First-principles data

crystal; symmetry; system; functional; remark; result; observed
ZnBi2TiO6; R3; -; PBEsol; -; atomic volume 12.6 Å^3/atom; -
RbNbSe₃; Cmc2₁, #36; +2% biaxial strain in the (001) plane, other dimensions held; r2SCAN; -; "mean nearest-neighbour (NN) spacing 2.699 Å; shortest center-to-vertex distance in the Se coordination polyhedron 2.412 Å; first-shell Se bond distance (max.) 2.916 Å"; -
SrMgSb; I4/mmm; on the lattice of CaMgSb; r2SCAN; -; "mean nearest-neighbour (NN) spacing 3.087 Å; average distance from the Sr site to its 9 nearest neighbors 3.368 Å"; -
FeN; I4/mmm; -; PBEsol+DMFT; -; computed band gap E_g 0.00 eV; -
YGaGe2; P4/mmm; -; r2SCAN+rVV10; doubtful; mean magnitude of the group velocity on the Fermi surface 8.453 10⁵ m/s; -
ScAlO₃; R3̄, #148; -; LDA; -; electron band mass 2.49 m_0; -
CaLaPdAu; F4̄3m, #216; -; PBEsol; -; ΔE_f -0.72 eV atom⁻¹; -
CaSc₂TiO₆; R3, #146; -; r2SCAN; without LO-TO splitting; highest Γ-point phonon frequency 681 cm⁻¹; -
Ti4ZrN4; I4/m; -; r2SCAN-L; -; electronic DOS in a window of about ±0.2 eV centered on the Fermi energy 0.494 states/eV per atom; -
rock-salt ZnSe; -; +1% biaxial strain in the (001) plane; HSE03; -; computed band gap E_g 0.00 eV; unstrained ZnSe (cubic, F-43m): band gap = 2.67 eV (300 K)
LiBaAlSb₂; I4̄m2, #119; -; r2SCAN; -; electron band mass 0.31 m_0; -
Al₄SbP₃; P2₁, #4; -; PET-OMAD-S+D3(BJ) (machine-learned potential); without LO-TO splitting; highest Γ-point phonon frequency 447 cm⁻¹; -